First-principles data

Compound; Symmetry; Case; Method; Remark; Result
PbSrHf2O6; Pmm2; +1.5% shear strain between [010] and [100]; PBE; -; "energy relative to the unstrained cell 0.808 meV/atom; shear stress 1.162 GPa"
Sn4S3Se5; Cm; -4.5% biaxial strain in the (010) plane; rev-vdW-DF2; -; "energy relative to the unstrained cell 25.59 meV/atom; mean in-plane stress, positive in tension -3.786 GPa"
RhAl3; Pm-3m; -1% uniaxial strain along [111]; PET-OMat-S (machine-learned potential); -; "energy relative to the unstrained cell 0.619 meV/atom; uniaxial stress, positive in tension -1.413 GPa"
rhodochrosite (MnCO3); R-3c; -2% biaxial strain in the (0001) plane; PET-OMat-S (machine-learned potential); -; "energy relative to the unstrained cell 5.912 meV/atom; mean in-plane stress, positive in tension -4.196 GPa"
HgZnS2; P63mc; +0.8% uniaxial strain along [11-20]; MACE-MPA-0+D3(BJ) (machine-learned potential); -; "energy relative to the unstrained cell 0.244 meV/atom; uniaxial stress, positive in tension 0.430 GPa"
TaNbO5; C2/m; +2% uniaxial strain along [010], other dimensions held; PBE; -; "energy relative to the unstrained cell 10.63 meV/atom; uniaxial stress, positive in tension 12.12 GPa"
GeBiSbTe4; -; ultrathin sheet, +1% biaxial strain in its plane; revPBE; -; "energy relative to the unstrained cell 1.248 meV/atom; mean in-plane stress, positive in tension 0.947 N/m; hole mass (harmonic mean over directions) 0.369 m_e"
Li4NaF5; I4/mmm; +1.12% shear strain between [001] and [100]; PBEsol; -; "energy relative to the unstrained cell 0.157 meV/atom; shear stress 0.500 GPa"
SnGe2SiO8; Cmm2; -1% biaxial strain in the (001) plane; MACE-MPA-0+D3(BJ) (machine-learned potential); -; "energy relative to the unstrained cell 2.425 meV/atom; mean in-plane stress, positive in tension -4.045 GPa"
BaCeNCl3; Ima2; +3.6% biaxial strain in the (001) plane, other dimensions held; PET-OMat-S (machine-learned potential); -; "energy relative to the unstrained cell 9.830 meV/atom; mean in-plane stress, positive in tension 1.306 GPa"
VMoN2; P-6m2; +0.5% uniaxial strain along [11-20]; MACE-MPA-0 (machine-learned potential); -; "energy relative to the unstrained cell 0.274 meV/atom; uniaxial stress, positive in tension 1.934 GPa"
Na3AsS4; P-421c; +2.4% biaxial strain in the (100) plane; PBE; -; "energy relative to the unstrained cell 2.928 meV/atom; mean in-plane stress, positive in tension 0.991 GPa"
Fe7Ni; C2/m; +2% biaxial strain in the (001) plane, other dimensions held; EAM (force field); -; "energy relative to the unstrained cell 13.38 meV/atom; mean in-plane stress, positive in tension 8.817 GPa"
hexagonal BN; -; -0.8% uniaxial strain along [1-100]; rVV10; -; "energy relative to the unstrained cell 1.533 meV/atom; uniaxial stress, positive in tension -6.641 GPa"
WMoSi4; P2; +3% biaxial strain in the (001) plane; revPBE; doubtful: it includes the strain energy of another functional's geometry; energy relative to the unstrained cell 7.519 meV/atom
Cu2InGaO4; P-3m1; -2% uniaxial strain along [0001]; PBEsol; -; "energy relative to the unstrained cell 5.048 meV/atom; uniaxial stress, positive in tension -6.395 GPa"
ZrTi7N4; Cm; +1% biaxial strain in the (001) plane; GFN1-xTB (tight binding); doubtful: it relaxed to a cell whose proportions differ from the given one's by over 8%; "energy relative to the unstrained cell 2.943 meV/atom; mean in-plane stress, positive in tension 3.176 GPa"
InSe; -; ultrathin sheet, +4.8% biaxial strain in its plane; SevenNet-0 (machine-learned potential); -; "energy relative to the unstrained cell 29.90 meV/atom; mean in-plane stress, positive in tension 2.573 N/m"
SiGeN2O; Cc; +1% uniaxial strain along [100]; PET-MAD-S 1.6+D3(BJ) (machine-learned potential); -; "energy relative to the unstrained cell 0.805 meV/atom; uniaxial stress, positive in tension 2.069 GPa"
Zn6MoWN8; Pm; +1.5% biaxial strain in the (010) plane; r2SCAN; doubtful; energy relative to the unstrained cell 4.442 meV/atom
GeSi3O8; C2; -1% biaxial strain in the (100) plane; LDA; -; "energy relative to the unstrained cell 0.473 meV/atom; mean in-plane stress, positive in tension -0.403 GPa"
Ti4NbN5; C2/m; +1.5% biaxial strain in the (100) plane; GFN1-xTB (tight binding); -; "energy relative to the unstrained cell 5.108 meV/atom; mean in-plane stress, positive in tension 6.035 GPa"
β-SiC; -; +1% biaxial strain in the (001) plane, other dimensions held; PET-OMat-S (machine-learned potential); -; "energy relative to the unstrained cell 3.184 meV/atom; mean in-plane stress, positive in tension 4.780 GPa"
Mg2Cd2S3Se; Cmmm; -2% biaxial strain in the (010) plane; PBEsol+D3(BJ); -; "energy relative to the unstrained cell 9.769 meV/atom; mean in-plane stress, positive in tension -4.399 GPa"
hexagonal InGaO3; P63/mmc; +1.5% uniaxial strain along [0001], other dimensions held; SevenNet-0 (machine-learned potential); -; "energy relative to the unstrained cell 2.058 meV/atom; uniaxial stress, positive in tension 3.631 GPa"
In4PAsSb2; P3m1; -2.25% biaxial strain in the (0001) plane, other dimensions held; r2SCAN; -; "energy relative to the unstrained cell 12.71 meV/atom; mean in-plane stress, positive in tension -3.039 GPa"
Si2GeSn; P-4m2; -2% uniaxial strain along [001]; r2SCAN; -; "energy relative to the unstrained cell 2.964 meV/atom; uniaxial stress, positive in tension -1.913 GPa"
wurtzite ZnS; P63mc; -1% uniaxial strain along [11-20]; Stillinger-Weber (force field); -; "energy relative to the unstrained cell 0.421 meV/atom; uniaxial stress, positive in tension -0.685 GPa"
Ti5AlI2; I4/mmm; -3% uniaxial strain along [001]; PBE+D3(BJ); -; "energy relative to the unstrained cell 3.554 meV/atom; uniaxial stress, positive in tension -1.637 GPa"
Cu2SnS3; Cc; +1.6% biaxial strain in the (100) plane, other dimensions held; PBEsol; -; "energy relative to the unstrained cell 5.049 meV/atom; mean in-plane stress, positive in tension 2.701 GPa"
PdNi; R-3m; -1.5% uniaxial strain along [11-20], other dimensions held; MEAM (force field); -; "energy relative to the unstrained cell 2.878 meV/atom; uniaxial stress, positive in tension -4.814 GPa"
Pb2MoO5; C2/m; +3% uniaxial strain along [100], other dimensions held; PET-MAD-S 1.6 (machine-learned potential); -; "energy relative to the unstrained cell 3.128 meV/atom; uniaxial stress, positive in tension 1.877 GPa"